We ran r2SCAN+rVV10 on PbI2/Sb2Te3 bilayer and found that its binding energy per unit area is 10.7 meV Å⁻², its separation between the two sheets is 3.73 angstrom and its dipole-induced potential step at the interface is -0.0599 eV.

When Ca3Lu4O9 (R32) is calculated with r2SCAN, the theoretical E_gap is 3.91 eV.

When GaAsO4 (01-12) grown on ScTaO4 (010) is calculated with r2SCAN+rVV10 with HSE06 band edges, the VBO (GaAsO4 relative to ScTaO4) is -0.124 eV and the CBO (GaAsO4 relative to ScTaO4) is -0.607 eV.

When a Zr (0001) contact on ZnGa2O4 (111) is calculated with r2SCAN+rVV10 with HSE06 band edges (remark: this method failed a lab check: a barrier's change between two metals on one substrate), the n-type barrier height is 0.105 eV and the p-type barrier height is 4.31 eV.